Calculated properties

When Ba3In2Ga4 in P3m1 is calculated with r²SCAN, the ΔH_f is -0.6 eV per atom. When PbCrSn2Cl8 in P-1 is calculated with r2SCAN+U+rVV10, the ΔH_f is -1.2 eV per atom. When Dy2Pd2In in P4/mbm is calculated with r²SCAN, the ΔH_f is -1.0 eV per atom. When La2NiIr4Sb3 in P-4m2 is calculated with r²SCAN, the ΔH_f is -0.7 eV per atom. When BaIrSn3 in I4mm is calculated with r²SCAN, the ΔH_f is -0.6 eV per atom. When C12H12CdI2N6 in P-1 is calculated with r2SCAN+rVV10, the ΔH_f is 0.0 eV per atom. We ran r²SCAN on Mn2Pd9Cu in P4/mmm and found that its ΔH_f is -0.3 eV per atom. When Cs3NiH5 in P4/mbm is calculated with r²SCAN, the ΔH_f is -0.2 eV per atom.